Relaxed structures from a DFT study of the ligand transfer Cl* + Ga(CH3)3 → CH3* + GaCl(CH3)2, which hands CH3 to a top Hf atom (originally bonded to 4 O and 3 Cl) on chlorinated monoclinic HfO2(-111), with 9.2 Cl per nm²

They can include metastable forms and reference structures, such as a clean host or a free molecule. Learned potentials proposed many of the starting structures, and made any amorphous part.

A slab (3 C, 24 Cl, 1 Ga, 9 H, 36 Hf and 60 O atoms), relaxed in r2SCAN+rVV10 with the first 42 atoms held:
133
Lattice="11.8704 0 0 -4.9449 11.0328 0 0 0 27.5" pbc="T T F"
Cl 4.511 2.11 6
Cl -1.092 5.788 6.001
Cl 5.171 9.465 6
Cl -0.351 2.509 6.469
Cl 5.913 6.187 6.468
Cl 0.31 9.863 6.469
Cl 7.944 3.608 6.684
Cl 2.34 7.286 6.684
Cl -3.265 10.963 6.684
Cl 7.888 0.628 6.99
Cl 2.283 4.305 6.99
Cl -3.322 7.982 6.99
O 10.39 0.469 8.192
Hf 9.594 2.335 8.177
O 4.785 4.146 8.191
Hf 3.989 6.012 8.177
O -0.821 7.824 8.192
Hf -1.616 9.69 8.177
Hf 3.752 2.41 8.281
Hf -1.853 6.087 8.281
Hf 4.413 9.765 8.281
O 4.139 0.48 8.472
O -1.466 4.158 8.473
O 4.799 7.835 8.473
Hf 6.124 0.074 8.667
Hf 0.519 3.752 8.666
Hf 6.784 7.429 8.666
O 1.78 2.051 8.759
O 8.045 5.729 8.76
O 2.44 9.406 8.759
Hf 0.452 0.42 8.874
Hf 6.717 4.098 8.874
Hf 1.112 7.775 8.874
O 5.896 2.092 9.122
O 0.29 5.77 9.121
O 6.556 9.447 9.121
O -0.585 2.196 9.509
O 5.681 5.873 9.509
O 0.076 9.551 9.509
O 8.383 2.891 9.671
O 2.777 6.569 9.671
O -2.828 10.246 9.671
O 3.759 2.922 10.388
O -1.846 6.598 10.389
O 4.421 10.276 10.389
O 6.625 0.19 10.746
O 1.017 3.868 10.748
O 7.285 7.545 10.747
O 0.229 0.289 10.986
O 6.496 3.967 10.985
O 0.889 7.644 10.985
Hf 5.436 2.034 11.283
Hf -0.167 5.71 11.284
Hf 6.102 9.385 11.28
O 4.192 0.41 11.45
O -1.414 4.086 11.453
O 4.853 7.766 11.451
Hf -0.273 2.315 11.624
Hf 5.992 5.993 11.624
Hf 0.387 9.67 11.623
Hf 8.527 3.477 11.669
Hf 2.923 7.155 11.667
Hf -2.683 10.833 11.668
O 9.671 1.689 11.832
O 4.068 5.37 11.826
O -1.538 9.047 11.826
Hf 8.423 0.062 11.977
Hf 2.824 3.741 11.983
Hf -2.78 7.417 11.983
O 1.754 1.821 12.296
O 8.02 5.496 12.299
O 2.417 9.175 12.293
O 7.236 1.908 12.517
O 1.634 5.587 12.515
O -3.972 9.263 12.517
O 4.497 2.848 12.882
O -1.109 6.522 12.883
O 5.158 10.196 12.885
O -0.127 2.899 13.645
O 6.142 6.585 13.643
O 0.543 10.26 13.639
O 3.24 7.266 13.748
O -2.364 10.942 13.748
O 8.846 3.579 13.752
O 7.979 0 14.141
O 2.367 3.679 14.146
O -3.235 7.357 14.147
Hf 1.551 1.678 14.413
Hf 7.813 5.355 14.415
Hf 2.207 9.029 14.412
O 0.209 0.058 14.497
O 6.475 3.736 14.509
O 0.866 7.413 14.503
Hf 7.731 2.022 14.572
Hf 2.126 5.701 14.574
Hf -3.473 9.377 14.576
O 9.714 1.616 14.83
O 4.114 5.301 14.797
O -1.487 8.978 14.796
Hf 4.502 3.372 14.994
Hf -1.106 7.047 14.992
Hf 5.166 10.717 14.964
O 3.471 1.631 15.104
Hf -1.353 3.442 15.141
O -2.14 5.305 15.108
Hf 4.911 7.121 15.14
O 4.121 8.985 15.124
Hf -0.69 10.8 15.133
Cl 5.988 1.467 16.269
Cl 0.372 5.144 16.268
Cl 6.637 8.843 16.269
Cl 0.312 2.163 16.608
Cl 6.577 5.857 16.608
Cl 0.972 9.521 16.606
Cl 8.586 3.27 16.812
Cl 2.964 6.925 16.787
Cl -2.614 10.622 16.793
Cl 9.352 -0.001 17.289
Cl 3.777 3.669 17.28
Cl -1.852 7.354 17.277
H 5.134 7.687 18.89
H -4.215 9.682 19.071
H 0.409 0.394 19.156
H 3.511 8.202 19.398
C 4.574 8.258 19.636
C 7.135 10.463 19.628
Ga 5.208 10.112 19.819
H 7.942 0.282 20.351
H 9.281 1.442 20.359
C 8.985 0.429 20.636
H 4.72 7.747 20.594
H -4.287 10.497 20.626
H 9.04 0.357 21.727

A slab (3 C, 24 Cl, 1 Ga, 9 H, 36 Hf and 60 O atoms), relaxed in r2SCAN+rVV10 with the first 42 atoms held:
133
Lattice="11.8704 0 0 -4.9449 11.0328 0 0 0 27.5" pbc="T T F"
Cl 4.511 2.11 6
Cl -1.092 5.788 6.001
Cl 5.171 9.465 6
Cl -0.351 2.509 6.469
Cl 5.913 6.187 6.468
Cl 0.31 9.863 6.469
Cl 7.944 3.608 6.684
Cl 2.34 7.286 6.684
Cl -3.265 10.963 6.684
Cl 7.888 0.628 6.99
Cl 2.283 4.305 6.99
Cl -3.322 7.982 6.99
O 10.39 0.469 8.192
Hf 9.594 2.335 8.177
O 4.785 4.146 8.191
Hf 3.989 6.012 8.177
O -0.821 7.824 8.192
Hf -1.616 9.69 8.177
Hf 3.752 2.41 8.281
Hf -1.853 6.087 8.281
Hf 4.413 9.765 8.281
O 4.139 0.48 8.472
O -1.466 4.158 8.473
O 4.799 7.835 8.473
Hf 6.124 0.074 8.667
Hf 0.519 3.752 8.666
Hf 6.784 7.429 8.666
O 1.78 2.051 8.759
O 8.045 5.729 8.76
O 2.44 9.406 8.759
Hf 0.452 0.42 8.874
Hf 6.717 4.098 8.874
Hf 1.112 7.775 8.874
O 5.896 2.092 9.122
O 0.29 5.77 9.121
O 6.556 9.447 9.121
O -0.585 2.196 9.509
O 5.681 5.873 9.509
O 0.076 9.551 9.509
O 8.383 2.891 9.671
O 2.777 6.569 9.671
O -2.828 10.246 9.671
O 3.759 2.921 10.389
O -1.845 6.597 10.387
O 4.419 10.277 10.388
O 6.623 0.19 10.748
O 1.019 3.868 10.746
O 7.283 7.545 10.746
O 0.23 0.29 10.985
O 6.494 3.966 10.986
O 0.89 7.643 10.986
Hf 5.438 2.032 11.285
Hf -0.163 5.708 11.277
Hf 6.096 9.389 11.285
O 4.192 0.409 11.453
O -1.412 4.088 11.454
O 4.852 7.764 11.452
Hf -0.273 2.315 11.623
Hf 5.991 5.992 11.623
Hf 0.387 9.671 11.623
Hf 8.527 3.476 11.668
Hf 2.922 7.154 11.669
Hf -2.683 10.832 11.669
O 9.673 1.692 11.827
O 4.067 5.369 11.828
O -1.539 9.046 11.828
Hf 8.429 0.063 11.983
Hf 2.825 3.738 11.984
Hf -2.789 7.42 11.974
O 1.756 1.819 12.298
O 8.021 5.496 12.294
O 2.416 9.175 12.296
O 7.238 1.906 12.518
O 1.633 5.584 12.518
O -3.974 9.266 12.516
O 4.497 2.845 12.884
O -1.105 6.527 12.877
O 5.157 10.201 12.883
O -0.121 2.905 13.642
O 6.144 6.58 13.642
O 0.537 10.259 13.643
O 8.841 3.582 13.75
O 3.242 7.261 13.751
O -2.366 10.937 13.752
O 7.975 0 14.147
O 2.37 3.679 14.15
O -3.234 7.356 14.131
Hf 1.549 1.676 14.415
Hf 7.812 5.353 14.411
Hf 2.211 9.034 14.413
O 0.21 0.058 14.513
O 6.473 3.733 14.51
O 0.872 7.413 14.492
Hf 7.732 2.02 14.576
Hf 2.131 5.698 14.577
Hf -3.479 9.375 14.576
O 9.718 1.623 14.806
O 4.115 5.3 14.807
O -1.492 8.974 14.81
Hf -1.098 7.042 14.946
Hf 4.501 3.368 14.996
Hf 5.162 10.724 14.996
O 3.467 1.627 15.11
Hf -1.352 3.442 15.137
O -2.134 5.305 15.092
Hf 4.915 7.121 15.138
O 4.128 8.983 15.111
Hf -0.691 10.796 15.14
Cl 5.986 1.463 16.273
Cl 0.366 5.174 16.274
Cl 6.644 8.825 16.272
Cl 0.322 2.183 16.607
Cl 6.578 5.845 16.606
Cl 0.964 9.509 16.606
Cl 8.592 3.27 16.808
Cl 2.984 6.94 16.807
Cl -2.619 10.616 16.812
Cl -1.938 7.329 17.235
Cl 3.771 3.668 17.283
Cl 4.429 11.028 17.28
H -4.008 9.138 19.415
H -0.849 9.935 19.394
H 7.416 7.419 19.458
H 0.399 8.697 19.648
H -2.199 5.12 19.879
H -0.48 5.566 19.877
C 8.02 8.192 19.939
Ga -1.95 7.68 19.976
C -0.562 9.075 20.002
C -1.458 5.803 20.301
H 7.639 8.315 20.956
H -0.415 9.435 21.024
H -1.403 5.603 21.375

A slab (3 C, 24 Cl, 1 Ga, 9 H, 36 Hf and 60 O atoms), relaxed in r2SCAN+rVV10 with the first 42 atoms held:
133
Lattice="11.8704 0 0 -4.9449 11.0328 0 0 0 27.5" pbc="T T F"
Cl 4.511 2.11 6
Cl -1.092 5.788 6.001
Cl 5.171 9.465 6
Cl -0.351 2.509 6.469
Cl 5.913 6.187 6.468
Cl 0.31 9.863 6.469
Cl 7.944 3.608 6.684
Cl 2.34 7.286 6.684
Cl -3.265 10.963 6.684
Cl 7.888 0.628 6.99
Cl 2.283 4.305 6.99
Cl -3.322 7.982 6.99
O 10.39 0.469 8.192
Hf 9.594 2.335 8.177
O 4.785 4.146 8.191
Hf 3.989 6.012 8.177
O -0.821 7.824 8.192
Hf -1.616 9.69 8.177
Hf 3.752 2.41 8.281
Hf -1.853 6.087 8.281
Hf 4.413 9.765 8.281
O 4.139 0.48 8.472
O -1.466 4.158 8.473
O 4.799 7.835 8.473
Hf 6.124 0.074 8.667
Hf 0.519 3.752 8.666
Hf 6.784 7.429 8.666
O 1.78 2.051 8.759
O 8.045 5.729 8.76
O 2.44 9.406 8.759
Hf 0.452 0.42 8.874
Hf 6.717 4.098 8.874
Hf 1.112 7.775 8.874
O 5.896 2.092 9.122
O 0.29 5.77 9.121
O 6.556 9.447 9.121
O -0.585 2.196 9.509
O 5.681 5.873 9.509
O 0.076 9.551 9.509
O 8.383 2.891 9.671
O 2.777 6.569 9.671
O -2.828 10.246 9.671
O 3.76 2.922 10.388
O -1.846 6.599 10.388
O 4.42 10.276 10.389
O 6.624 0.19 10.747
O 1.018 3.868 10.747
O 7.284 7.546 10.747
O 0.23 0.289 10.985
O 6.495 3.967 10.985
O 0.89 7.644 10.985
Hf 5.439 2.032 11.284
Hf -0.169 5.71 11.284
Hf 6.099 9.388 11.284
O 4.191 0.41 11.45
O -1.414 4.087 11.452
O 4.852 7.764 11.451
Hf -0.272 2.316 11.623
Hf 5.993 5.993 11.622
Hf 0.387 9.671 11.622
Hf 8.527 3.477 11.668
Hf 2.923 7.155 11.666
Hf -2.683 10.832 11.667
O 9.673 1.691 11.828
O 4.067 5.369 11.831
O -1.538 9.047 11.828
Hf 8.43 0.062 11.982
Hf 2.825 3.737 11.981
Hf -2.781 7.417 11.983
O 1.754 1.82 12.296
O 8.019 5.497 12.295
O 2.416 9.174 12.294
O 7.239 1.908 12.517
O 1.633 5.585 12.516
O -3.972 9.263 12.518
O 4.497 2.843 12.883
O -1.109 6.521 12.884
O 5.157 10.198 12.885
O -0.122 2.905 13.644
O 6.141 6.584 13.642
O 0.537 10.262 13.638
O 8.845 3.585 13.751
O 3.238 7.262 13.752
O -2.367 10.942 13.751
O 7.975 0 14.145
O 2.372 3.679 14.145
O -3.236 7.356 14.148
Hf 1.547 1.677 14.414
Hf 7.815 5.354 14.412
Hf 2.206 9.034 14.409
O 0.207 0.059 14.51
O 6.472 3.736 14.507
O 0.867 7.412 14.507
Hf 7.731 2.022 14.573
Hf 2.121 5.699 14.564
Hf -3.479 9.378 14.574
O 9.716 1.621 14.81
O 4.106 5.305 14.821
O -1.494 8.979 14.805
Hf 4.5 3.371 14.996
Hf -1.106 7.048 14.995
Hf 5.159 10.723 14.995
O 3.463 1.631 15.116
Hf -1.353 3.442 15.14
O -2.139 5.306 15.114
Hf 4.917 7.121 15.136
O 4.123 8.981 15.115
Hf -0.694 10.8 15.135
Cl 5.985 1.468 16.267
Cl 0.383 5.145 16.268
Cl 6.643 8.825 16.27
Cl 0.314 2.168 16.609
Cl 6.589 5.848 16.6
Cl 0.973 9.524 16.595
Cl 8.59 3.259 16.811
Cl 2.975 6.943 16.815
Cl -2.618 10.614 16.81
Cl 3.794 3.671 17.291
Cl -1.824 7.346 17.288
Cl 4.426 11.016 17.286
H 5.125 8.426 19.012
H 5.414 6.679 19.238
H 1.437 5.295 19.386
H 2.199 9.711 19.398
H 0.79 8.631 19.536
C 4.911 7.56 19.642
Ga 2.973 7.287 19.838
C 1.787 8.849 19.924
H 2.955 4.707 20.078
C 2.212 5.502 20.129
H 5.354 7.762 20.622
H 1.667 9.133 20.974
H 1.725 5.463 21.107

A slab (1 C, 23 Cl, 3 H, 36 Hf and 60 O atoms), relaxed in r2SCAN+rVV10 with the first 42 atoms held:
123
Lattice="11.8704 0 0 -4.9449 11.0328 0 0 0 27.5" pbc="T T F"
Cl 4.511 2.11 6
Cl -1.092 5.788 6.001
Cl 5.171 9.465 6
Cl -0.351 2.509 6.469
Cl 5.913 6.187 6.468
Cl 0.31 9.863 6.469
Cl 7.944 3.608 6.684
Cl 2.34 7.286 6.684
Cl -3.265 10.963 6.684
Cl 7.888 0.628 6.99
Cl 2.283 4.305 6.99
Cl -3.322 7.982 6.99
O 10.39 0.469 8.192
Hf 9.594 2.335 8.177
O 4.785 4.146 8.191
Hf 3.989 6.012 8.177
O -0.821 7.824 8.192
Hf -1.616 9.69 8.177
Hf 3.752 2.41 8.281
Hf -1.853 6.087 8.281
Hf 4.413 9.765 8.281
O 4.139 0.48 8.472
O -1.466 4.158 8.473
O 4.799 7.835 8.473
Hf 6.124 0.074 8.667
Hf 0.519 3.752 8.666
Hf 6.784 7.429 8.666
O 1.78 2.051 8.759
O 8.045 5.729 8.76
O 2.44 9.406 8.759
Hf 0.452 0.42 8.874
Hf 6.717 4.098 8.874
Hf 1.112 7.775 8.874
O 5.896 2.092 9.122
O 0.29 5.77 9.121
O 6.556 9.447 9.121
O -0.585 2.196 9.509
O 5.681 5.873 9.509
O 0.076 9.551 9.509
O 8.383 2.891 9.671
O 2.777 6.569 9.671
O -2.828 10.246 9.671
O 3.757 2.922 10.393
O -1.842 6.597 10.391
O 4.423 10.278 10.391
O 6.624 0.192 10.746
O 7.288 7.547 10.748
O 1.021 3.87 10.751
O 0.227 0.288 10.988
O 6.497 3.965 10.987
O 0.887 7.645 10.983
Hf 5.436 2.035 11.28
Hf -0.158 5.711 11.289
Hf 6.099 9.381 11.287
O 4.853 7.761 11.437
O 4.19 0.41 11.45
O -1.411 4.087 11.453
Hf -0.272 2.316 11.623
Hf 5.991 5.994 11.631
Hf 0.383 9.673 11.618
Hf 8.53 3.476 11.667
Hf 2.921 7.15 11.659
Hf -2.685 10.834 11.667
O 9.676 1.685 11.835
O 4.068 5.365 11.816
O -1.541 9.048 11.828
Hf 8.428 0.059 11.979
Hf 2.819 3.748 11.992
Hf -2.781 7.415 11.98
O 1.753 1.821 12.299
O 8.027 5.494 12.294
O 2.407 9.178 12.286
O 7.24 1.905 12.516
O 1.644 5.598 12.523
O -3.974 9.265 12.517
O 4.496 2.837 12.886
O -1.099 6.528 12.887
O 5.141 10.162 12.902
O -0.126 2.903 13.645
O 6.136 6.569 13.641
O 0.533 10.262 13.642
O 3.265 7.284 13.724
O 8.85 3.582 13.751
O -2.373 10.94 13.753
O -3.236 7.356 14.142
O 3.036 11.03 14.146
O 2.371 3.683 14.158
Hf 1.54 1.68 14.414
Hf 7.804 5.36 14.408
Hf 2.203 9.034 14.394
O 0.195 0.057 14.517
O 6.482 3.725 14.504
O 0.885 7.419 14.535
Hf 7.738 2.022 14.567
Hf 2.175 5.726 14.61
Hf -3.486 9.376 14.569
O 9.721 1.616 14.821
O 4.149 5.274 14.769
O -1.498 8.975 14.807
Hf 4.509 3.352 14.973
Hf -1.103 7.044 14.986
Hf 5.142 10.712 15.001
O 3.457 1.622 15.121
Hf -1.355 3.444 15.138
O -2.141 5.307 15.11
Hf 4.863 7.123 15.148
Hf -0.703 10.795 15.134
O 4.058 8.983 15.222
Cl 5.99 1.458 16.256
Cl 0.382 5.166 16.272
Cl 6.63 8.811 16.251
Cl 0.325 2.185 16.61
Cl 6.576 5.838 16.605
Cl 0.971 9.527 16.613
C 3.061 6.819 16.687
Cl 8.592 3.26 16.813
Cl -2.629 10.606 16.812
H 2.426 7.617 17.064
H 2.746 5.887 17.165
H 4.017 6.98 17.238
Cl 9.432 0.009 17.316
Cl 3.81 3.635 17.298
Cl -1.836 7.342 17.282

A molecule (2 C, 1 Cl, 1 Ga and 6 H atoms), relaxed in r2SCAN+rVV10:
10
pbc="F F F"
Cl 0.654 0.117 -2.546
Ga 0.125 0.019 -0.447
C 0.127 1.756 0.415
H 1.086 2.246 0.243
H -0.643 2.381 -0.041
H -0.058 1.69 1.486
C -0.264 -1.783 0.151
H -1.156 -2.145 -0.365
H 0.56 -2.443 -0.122
H -0.431 -1.838 1.226

A slab (3 C, 24 Cl, 1 Ga, 9 H, 36 Hf and 60 O atoms), relaxed in r2SCAN+rVV10 with the first 42 atoms held:
133
Lattice="11.8704 0 0 -4.9449 11.0328 0 0 0 30" pbc="T T F"
Cl 4.511 2.11 6
Cl -1.092 5.788 6.001
Cl 5.171 9.465 6
Cl -0.351 2.509 6.469
Cl 5.913 6.187 6.468
Cl 0.31 9.863 6.469
Cl 7.944 3.608 6.684
Cl 2.34 7.286 6.684
Cl -3.265 10.963 6.684
Cl 7.888 0.628 6.99
Cl 2.283 4.305 6.99
Cl -3.322 7.982 6.99
O 10.39 0.469 8.192
Hf 9.594 2.335 8.177
O 4.785 4.146 8.191
Hf 3.989 6.012 8.177
O -0.821 7.824 8.192
Hf -1.616 9.69 8.177
Hf 3.752 2.41 8.281
Hf -1.853 6.087 8.281
Hf 4.413 9.765 8.281
O 4.139 0.48 8.472
O -1.466 4.158 8.473
O 4.799 7.835 8.473
Hf 6.124 0.074 8.667
Hf 0.519 3.752 8.666
Hf 6.784 7.429 8.666
O 1.78 2.051 8.759
O 8.045 5.729 8.76
O 2.44 9.406 8.759
Hf 0.452 0.42 8.874
Hf 6.717 4.098 8.874
Hf 1.112 7.775 8.874
O 5.896 2.092 9.122
O 0.29 5.77 9.121
O 6.556 9.447 9.121
O -0.585 2.196 9.509
O 5.681 5.873 9.509
O 0.076 9.551 9.509
O 8.383 2.891 9.671
O 2.777 6.569 9.671
O -2.828 10.246 9.671
O 3.759 2.922 10.388
O -1.846 6.598 10.389
O 4.421 10.276 10.389
O 6.625 0.19 10.746
O 1.017 3.868 10.748
O 7.285 7.545 10.747
O 0.229 0.289 10.986
O 6.496 3.967 10.985
O 0.889 7.644 10.985
Hf 5.436 2.034 11.283
Hf -0.167 5.71 11.284
Hf 6.102 9.385 11.28
O 4.192 0.41 11.45
O -1.414 4.086 11.453
O 4.853 7.766 11.451
Hf -0.273 2.315 11.624
Hf 5.992 5.993 11.624
Hf 0.387 9.67 11.623
Hf 8.527 3.477 11.669
Hf 2.923 7.155 11.667
Hf -2.683 10.833 11.668
O 9.671 1.689 11.832
O 4.068 5.37 11.826
O -1.538 9.047 11.826
Hf 8.423 0.062 11.977
Hf 2.824 3.741 11.983
Hf -2.78 7.417 11.983
O 1.754 1.821 12.296
O 8.02 5.496 12.299
O 2.416 9.175 12.293
O 7.236 1.908 12.517
O 1.634 5.587 12.515
O -3.972 9.263 12.517
O 4.497 2.848 12.882
O -1.109 6.522 12.883
O 5.158 10.197 12.885
O -0.127 2.9 13.645
O 6.142 6.585 13.643
O 0.543 10.26 13.639
O 3.24 7.266 13.748
O -2.364 10.942 13.748
O 8.846 3.579 13.752
O 7.979 0 14.141
O 2.367 3.679 14.146
O -3.236 7.357 14.148
Hf 1.551 1.678 14.413
Hf 7.812 5.355 14.415
Hf 2.206 9.03 14.412
O 0.209 0.059 14.497
O 6.475 3.737 14.509
O 0.866 7.413 14.503
Hf 7.731 2.022 14.572
Hf 2.126 5.701 14.574
Hf -3.473 9.377 14.576
O 9.714 1.616 14.83
O 4.114 5.301 14.797
O -1.487 8.978 14.796
Hf 4.502 3.372 14.994
Hf -1.106 7.047 14.992
Hf 5.166 10.718 14.964
O 3.471 1.631 15.104
Hf -1.354 3.442 15.141
O -2.141 5.305 15.108
Hf 4.911 7.121 15.14
O 4.121 8.985 15.123
Hf -0.69 10.8 15.133
Cl 5.988 1.467 16.269
Cl 0.372 5.145 16.268
Cl 6.637 8.844 16.269
Cl 0.311 2.163 16.608
Cl 6.577 5.858 16.608
Cl 0.972 9.521 16.606
Cl 8.586 3.27 16.812
Cl 2.965 6.926 16.787
Cl -2.614 10.623 16.793
Cl 9.351 0 17.288
Cl 3.777 3.669 17.28
Cl -1.852 7.354 17.277
H 5.128 7.693 18.892
H -4.219 9.685 19.071
H 0.406 0.397 19.155
H 3.506 8.209 19.4
C 4.569 8.264 19.638
C 7.132 10.467 19.629
Ga 5.205 10.118 19.819
H 7.939 0.29 20.35
H 9.28 1.45 20.358
C 8.983 0.437 20.635
H 4.714 7.754 20.595
H -4.29 10.502 20.626
H 9.037 0.366 21.726

A slab (3 C, 24 Cl, 1 Ga, 9 H, 36 Hf and 60 O atoms), relaxed in r2SCAN+rVV10 with the first 42 atoms held:
133
Lattice="11.8704 0 0 -4.9449 11.0328 0 0 0 30" pbc="T T F"
Cl 4.511 2.11 6
Cl -1.092 5.788 6.001
Cl 5.171 9.465 6
Cl -0.351 2.509 6.469
Cl 5.913 6.187 6.468
Cl 0.31 9.863 6.469
Cl 7.944 3.608 6.684
Cl 2.34 7.286 6.684
Cl -3.265 10.963 6.684
Cl 7.888 0.628 6.99
Cl 2.283 4.305 6.99
Cl -3.322 7.982 6.99
O 10.39 0.469 8.192
Hf 9.594 2.335 8.177
O 4.785 4.146 8.191
Hf 3.989 6.012 8.177
O -0.821 7.824 8.192
Hf -1.616 9.69 8.177
Hf 3.752 2.41 8.281
Hf -1.853 6.087 8.281
Hf 4.413 9.765 8.281
O 4.139 0.48 8.472
O -1.466 4.158 8.473
O 4.799 7.835 8.473
Hf 6.124 0.074 8.667
Hf 0.519 3.752 8.666
Hf 6.784 7.429 8.666
O 1.78 2.051 8.759
O 8.045 5.729 8.76
O 2.44 9.406 8.759
Hf 0.452 0.42 8.874
Hf 6.717 4.098 8.874
Hf 1.112 7.775 8.874
O 5.896 2.092 9.122
O 0.29 5.77 9.121
O 6.556 9.447 9.121
O -0.585 2.196 9.509
O 5.681 5.873 9.509
O 0.076 9.551 9.509
O 8.383 2.891 9.671
O 2.777 6.569 9.671
O -2.828 10.246 9.671
O 3.759 2.921 10.389
O -1.845 6.597 10.387
O 4.419 10.277 10.388
O 6.623 0.19 10.748
O 1.019 3.868 10.746
O 7.283 7.545 10.746
O 0.23 0.29 10.986
O 6.495 3.966 10.986
O 0.89 7.643 10.986
Hf 5.438 2.032 11.285
Hf -0.163 5.708 11.277
Hf 6.096 9.389 11.285
O 4.192 0.409 11.453
O -1.412 4.088 11.454
O 4.852 7.764 11.452
Hf -0.273 2.315 11.623
Hf 5.991 5.992 11.623
Hf 0.387 9.671 11.623
Hf 8.527 3.476 11.668
Hf 2.922 7.154 11.669
Hf -2.683 10.832 11.669
O 9.673 1.692 11.827
O 4.067 5.369 11.828
O -1.539 9.046 11.828
Hf 8.429 0.063 11.983
Hf 2.825 3.738 11.984
Hf -2.789 7.42 11.974
O 1.756 1.819 12.298
O 8.021 5.496 12.294
O 2.416 9.175 12.296
O 7.238 1.906 12.518
O 1.633 5.584 12.518
O -3.974 9.266 12.516
O 4.497 2.845 12.884
O -1.105 6.527 12.877
O 5.158 10.202 12.883
O -0.121 2.905 13.642
O 6.144 6.58 13.642
O 0.538 10.259 13.643
O 8.841 3.582 13.75
O 3.242 7.261 13.751
O -2.366 10.937 13.753
O 7.975 0 14.147
O 2.37 3.679 14.15
O -3.234 7.356 14.132
Hf 1.549 1.676 14.414
Hf 7.812 5.353 14.411
Hf 2.211 9.034 14.413
O 0.21 0.058 14.513
O 6.473 3.733 14.511
O 0.872 7.413 14.493
Hf 7.732 2.02 14.576
Hf 2.131 5.698 14.577
Hf -3.479 9.375 14.576
O 9.718 1.623 14.806
O 4.115 5.3 14.807
O -1.492 8.974 14.81
Hf -1.098 7.042 14.946
Hf 4.501 3.368 14.996
Hf 5.162 10.724 14.996
O 3.467 1.626 15.11
Hf -1.352 3.441 15.137
O -2.134 5.305 15.092
Hf 4.915 7.12 15.138
O 4.128 8.983 15.111
Hf -0.692 10.796 15.14
Cl 5.986 1.463 16.273
Cl 0.367 5.174 16.274
Cl 6.644 8.825 16.272
Cl 0.322 2.183 16.607
Cl 6.579 5.845 16.606
Cl 0.964 9.509 16.606
Cl 8.593 3.27 16.808
Cl 2.985 6.94 16.808
Cl -2.619 10.616 16.812
Cl -1.938 7.329 17.234
Cl 3.772 3.668 17.283
Cl 4.429 11.027 17.28
H -4.007 9.136 19.412
H -0.849 9.933 19.397
H 7.414 7.418 19.458
H 0.397 8.693 19.647
H -2.195 5.118 19.867
H -0.477 5.566 19.887
C 8.019 8.191 19.938
Ga -1.951 7.678 19.976
C -0.563 9.071 20.003
C -1.461 5.8 20.301
H 7.637 8.317 20.955
H -0.413 9.43 21.026
H -1.418 5.596 21.374

A slab (3 C, 24 Cl, 1 Ga, 9 H, 36 Hf and 60 O atoms), relaxed in r2SCAN+rVV10 with the first 42 atoms held:
133
Lattice="11.8704 0 0 -4.9449 11.0328 0 0 0 30" pbc="T T F"
Cl 4.511 2.11 6
Cl -1.092 5.788 6.001
Cl 5.171 9.465 6
Cl -0.351 2.509 6.469
Cl 5.913 6.187 6.468
Cl 0.31 9.863 6.469
Cl 7.944 3.608 6.684
Cl 2.34 7.286 6.684
Cl -3.265 10.963 6.684
Cl 7.888 0.628 6.99
Cl 2.283 4.305 6.99
Cl -3.322 7.982 6.99
O 10.39 0.469 8.192
Hf 9.594 2.335 8.177
O 4.785 4.146 8.191
Hf 3.989 6.012 8.177
O -0.821 7.824 8.192
Hf -1.616 9.69 8.177
Hf 3.752 2.41 8.281
Hf -1.853 6.087 8.281
Hf 4.413 9.765 8.281
O 4.139 0.48 8.472
O -1.466 4.158 8.473
O 4.799 7.835 8.473
Hf 6.124 0.074 8.667
Hf 0.519 3.752 8.666
Hf 6.784 7.429 8.666
O 1.78 2.051 8.759
O 8.045 5.729 8.76
O 2.44 9.406 8.759
Hf 0.452 0.42 8.874
Hf 6.717 4.098 8.874
Hf 1.112 7.775 8.874
O 5.896 2.092 9.122
O 0.29 5.77 9.121
O 6.556 9.447 9.121
O -0.585 2.196 9.509
O 5.681 5.873 9.509
O 0.076 9.551 9.509
O 8.383 2.891 9.671
O 2.777 6.569 9.671
O -2.828 10.246 9.671
O 3.76 2.922 10.388
O -1.846 6.599 10.388
O 4.42 10.276 10.389
O 6.624 0.19 10.747
O 1.019 3.868 10.747
O 7.284 7.546 10.747
O 0.23 0.289 10.985
O 6.495 3.967 10.985
O 0.89 7.644 10.985
Hf 5.439 2.032 11.284
Hf -0.169 5.71 11.284
Hf 6.099 9.388 11.284
O 4.191 0.41 11.45
O -1.414 4.087 11.452
O 4.852 7.764 11.451
Hf -0.272 2.316 11.623
Hf 5.993 5.993 11.622
Hf 0.387 9.671 11.622
Hf 8.527 3.477 11.668
Hf 2.923 7.155 11.666
Hf -2.683 10.832 11.667
O 9.673 1.691 11.828
O 4.067 5.369 11.831
O -1.538 9.047 11.828
Hf 8.43 0.062 11.982
Hf 2.825 3.737 11.981
Hf -2.781 7.417 11.983
O 1.754 1.82 12.296
O 8.019 5.497 12.295
O 2.416 9.174 12.294
O 7.239 1.908 12.517
O 1.633 5.585 12.516
O -3.972 9.263 12.518
O 4.497 2.843 12.883
O -1.109 6.521 12.884
O 5.157 10.198 12.885
O -0.122 2.905 13.644
O 6.141 6.584 13.642
O 0.537 10.262 13.638
O 8.845 3.585 13.751
O 3.238 7.262 13.752
O -2.367 10.942 13.751
O 7.975 0 14.145
O 2.372 3.679 14.145
O -3.236 7.356 14.148
Hf 1.547 1.677 14.414
Hf 7.815 5.354 14.412
Hf 2.206 9.034 14.409
O 0.207 0.059 14.51
O 6.472 3.736 14.507
O 0.867 7.412 14.507
Hf 7.731 2.022 14.573
Hf 2.122 5.699 14.564
Hf -3.479 9.378 14.574
O 9.716 1.621 14.81
O 4.106 5.305 14.821
O -1.494 8.979 14.805
Hf 4.5 3.371 14.996
Hf -1.106 7.048 14.995
Hf 5.159 10.723 14.995
O 3.463 1.631 15.116
Hf -1.353 3.442 15.14
O -2.139 5.306 15.114
Hf 4.917 7.121 15.136
O 4.123 8.981 15.115
Hf -0.693 10.8 15.135
Cl 5.985 1.468 16.267
Cl 0.383 5.145 16.268
Cl 6.643 8.825 16.27
Cl 0.314 2.168 16.609
Cl 6.589 5.848 16.6
Cl 0.973 9.524 16.595
Cl 8.591 3.259 16.811
Cl 2.975 6.943 16.815
Cl -2.618 10.614 16.81
Cl 3.794 3.671 17.291
Cl -1.824 7.346 17.288
Cl 4.426 11.016 17.286
H 5.125 8.427 19.012
H 5.414 6.68 19.238
H 1.437 5.296 19.386
H 2.199 9.712 19.397
H 0.79 8.632 19.536
C 4.911 7.56 19.642
Ga 2.974 7.288 19.838
C 1.787 8.85 19.923
H 2.955 4.708 20.078
C 2.212 5.503 20.129
H 5.354 7.763 20.622
H 1.667 9.134 20.974
H 1.725 5.464 21.107
